{"formula": "diamond(111), with one H on each top C atom", "case": "reaction C-H* + MoO2Cl2 → C-MoO2Cl* + HCl (ligand exchange on a hydrogen-ended surface), 0.88 nm² cell", "xc": "HSE06-D3(BJ)//r²SCAN+rVV10", "remark": "not checked against measurements; its electronic state is in doubt", "activation energy with respect to the adsorbed reactant [eV]": 3.62, "overall energy barrier including desorption (largest rise from any state to a later one) [eV]": 3.62}